Calculated properties

[DFT-PBEsol] (110) SiO2 surface in P-4: γ_surf = 0.99 J m-2; vs observed: SiO2 (amorphous, fused silica): mean surface energy 0.3 J/m² (approximate, solid-vapour)
[DFT-r2SCAN] Sc4SiPS2 in I4/mmm: electrical resistivity of a square nanowire 8 nm wide at 300 K (r2SCAN) = 33.9 μΩ·cm
[DFT-r2SCAN] Al2CO in I-42d, temperature: 300: LTC in the direction of easiest heat flow at 300 K from the phonon Boltzmann equation at the r2SCAN level = 46.08 W m-1 K-1, lattice contribution to the thermal conductivity at 300 K (directional average, single isotope per element, r2SCAN + BTE) = 41.26 W m-1 K-1, four-phonon scattering fraction for heat-carrying modes at 300 K from the Boltzmann transport equation with r2SCAN = 5.8 %, Λ at κ_cum/κL = 0.5 (r2SCAN phonon BTE, 300 K) = 38.1 nm, lattice thermal conductivity along the a axis at 300 K from the Boltzmann transport equation with r2SCAN = 38.76 W m-1 K-1, κL along b at 300 K (r2SCAN, phonon BTE) = 38.76 W m-1 K-1
[the Boltzmann equation for a metal (on r2SCAN's electron-phonon coupling, with PBEsol's spin-orbit correction)] LuYGeAs in R3m, spin-orbit: if heavy: intrinsic (phonon-limited) resistivity ρe-ph at T = 300 K (r²SCAN plus SOC correction, if any) = 33.44 μΩ·cm, ρph(300 K) along the best-conducting direction (r2SCAN, SOC-corrected where applicable) = 27.75 μΩ·cm, resistivity anisotropy ρ_max/ρ_min (r2SCAN, with any spin-orbit correction) = 2.04, electron mean free path λ at 300 K (r2SCAN, with any SOC correction) = 8.4 nm, electron mean free time in the Drude model at 300 K = 8.5 fs, r2SCAN square-wire resistivity ρ (w = 8 nm, T = 300 K, any SOC correction included) = 42.5 μΩ·cm
[DFT-r2SCAN] Ca2Pt9In2Ga6 in R-3m: volume = 17.4 A^3/atom
[linear response in r2SCAN] Co3BeSi4 in R3m: total EPC strength = 0.61
[DFT-r2SCAN] CaNd3Te4 in R-3m: second-highest principal plasma energy divided by the highest = 1, flat-surface solar absorptance = 62 %, daylight transmittance at a film thickness of 200 nm = 3 %, −ε1/ε2 at 555 nm = 0.00, 555 nm reflectivity = 15 %, difference in %R between polarizations (λ = 555 nm) = 6 points
[a learned potential, on a structure that the potential relaxed and DFT didn't] CdIn2As2Se2S2 in R-3m: MLIP-relaxed volume (no DFT relaxation) = 24.91 A^3/atom, E_f (MLIP energy and geometry, not DFT-relaxed) = -0.509 eV/atom, energy relative to competing phases from a machine-learning potential, on a geometry optimized with the potential but not with DFT = 83 meV/atom